[optB88-vdW] LaPt2Au2 in Immm (remark: doubtful: it includes the strain energy of another functional's geometry): alloy formation enthalpy from the I4/mmm parent compounds LaAu₄ and LaPt₄ = -30.35 meV/atom
[DFT (PBEsol)] LaPt₃Au in Imm2, No. 44 (remark: doubtful: the cell and its end members may not have kept one structure): alloy formation enthalpy from the I4/mmm parent compounds LaAu₄ and LaPt₄ = 11.07 meV/atom
[optB88-vdW] LaPtAu₃ in Imm2, No. 44 (remark: doubtful: it includes the strain energy of another functional's geometry): alloy formation enthalpy from the I4/mmm parent compounds LaAu₄ and LaPt₄ = -7.401 meV/atom